Computed values

HISS predicts that an In-site vacancy near the interface of Al2O3 atop In-terminated InP(001) (3.5 Å into the InP from interface 1, the upper cation-terminated (001) face of InP against Al2O3, at a site bonded to 4 P) (remark: one site in one model; one charge is only metastable; includes a wider rearrangement of the stack; the same calculation in HSE06 missed its lab check) has a (-1/-2) charge transition level above the VBM of InP of 1.84 eV.